Within PBEsol, CuPt-ordered InGaSb2 (No. 160) is found to have a formation enthalpy of -0.07 eV per atom. V2TaNbO8 (No. 21) was studied in PBEsol, where its formation enthalpy equals -2.60 eV per atom. HfGeSi2O8 (No. 119) was studied in SevenNet-l3i5 (machine-learned potential), where its formation enthalpy equals -2.48 eV per atom. Within PBEsol, Cs3AgO (No. 194) is found to have a formation enthalpy of -0.61 eV per atom. Within PET-MAD-S 1.6 (machine-learned potential), MgAl (Fd-3m) is found to have a formation enthalpy of 0.05 eV per atom. Within MACE-MPA-0+D3(BJ) (machine-learned potential), a freestanding sheet of WSSe (No. 160) (1L) is found to have a formation enthalpy of -0.66 eV per atom. vacancy-ordered double perovskite K2TiCl6 was studied in PBEsol, where its formation enthalpy equals -1.87 eV per atom. As measured, it has a formation enthalpy of -1747 kJ/mol. Within r²SCAN, Sn2GeSeTe2 (No. 156) is found to have a formation enthalpy of -0.22 eV per atom. Within r²SCAN, SnPb2Mg3Se6 (No. 12) is found to have a formation enthalpy of -0.97 eV per atom. A freestanding sheet of W2Mo2S5Se3 (No. 8) (1L) was studied in SevenNet-0+D3(BJ) (machine-learned potential), where its formation enthalpy equals -0.80 eV per atom. Co3Ni3Sn4S4 (Cm) was studied in PBEsol, where its formation enthalpy equals -0.45 eV per atom. Sn3SiGe4 (No. 38) was studied in MACE-MPA-0 (machine-learned potential), where its formation enthalpy equals 0.21 eV per atom. Y2ScGaAlN5 (No. 8) was studied in LDA (remark: doubtful: it includes the strain energy of another functional's geometry), where its formation enthalpy equals -1.52 eV per atom. GdGaO3 (No. 12) was studied in PBEsol, where its formation enthalpy equals -2.72 eV per atom. Within PBE, InGa3Sb4 (No. 25) is found to have a formation enthalpy of -0.14 eV per atom. Within LDA, Bi2Sb2SeS3Te2 (Pm) is found to have a formation enthalpy of -0.22 eV per atom. Within r²SCAN, Sn2Pb6Se5TeS2 (No. 6) (remark: doubtful: it includes the strain energy of another functional's geometry) is found to have a formation enthalpy of -0.57 eV per atom. WSiC2 (No. 31) was studied in PBE (remark: doubtful: it includes the strain energy of another functional's geometry), where its formation enthalpy equals 0.33 eV per atom. Within PBEsol, zinc-blende GaAs (remark: doubtful: it includes the strain energy of another functional's geometry) is found to have a formation enthalpy of -0.30 eV per atom. In the lab, it shows a formation enthalpy of -71 kJ/mol (298 K). Within LDA, a freestanding sheet of TiZrNTe2 (No. 160) (1L) (remark: doubtful: it includes the strain energy of another functional's geometry) is found to have a formation enthalpy of -1.21 eV per atom. Within PET-OMat-S (machine-learned potential), SnSi5C2 (No. 111) is found to have a formation enthalpy of 0.38 eV per atom. TaMoS4 (No. 187) was studied in LDA, where its formation enthalpy equals -1.14 eV per atom. CsNa2BO3 (No. 59) was studied in r²SCAN (remark: doubtful: it includes the strain energy of another functional's geometry), where its formation enthalpy equals -2.15 eV per atom. Within PBEsol, Ti2HfCN2 (No. 44) is found to have a formation enthalpy of -1.59 eV per atom. Within PBE, Ni2Pt6GeSi3 (No. 6) is found to have a formation enthalpy of -0.52 eV per atom. LiAlSi (P4/nmm) was studied in MACE-MPA-0 (machine-learned potential), where its formation enthalpy equals -0.14 eV per atom. ZnSiN2 (No. 156) was studied in PET-MAD-S 1.6 (machine-learned potential), where its formation enthalpy equals -0.68 eV per atom. Within r2SCAN+D4, In2Ga3AlSbAs5 (No. 8) (remark: doubtful: it includes the strain energy of another functional's geometry) is found to have a formation enthalpy of -0.35 eV per atom. Within r2SCAN+D4, α-Al2O3 (R-3c) (remark: doubtful: it includes the strain energy of another functional's geometry) is found to have a formation enthalpy of -3.43 eV per atom. Experiment gives it a formation enthalpy of -1669.8 kJ/mol (α, 298 K). Within PBE, a freestanding sheet of AlGaTeSe is found to have a formation enthalpy of -0.50 eV per atom. Within PBE, HfPtSi2 (No. 31) is found to have a formation enthalpy of -0.61 eV per atom. Ta4NbVN6 (No. 143) was studied in r²SCAN, where its formation enthalpy equals -1.33 eV per atom.